Pr3Mg2Zn9 [Immm] by r2SCAN+rVV10 => bulk modulus 70 GPa
BaSc2O2 [I4/mmm] by r2SCAN+rVV10 => bulk modulus 40 GPa
monoclinic indium orthovanadate [C2/m] by r2SCAN meta-GGA => bulk modulus 131 GPa; vs experimental value: InVO4 (CrVO4-type, Cmcm): bulk modulus = 69 GPa
Ga4As3N [P-43m] by r2SCAN meta-GGA => bulk modulus 88 GPa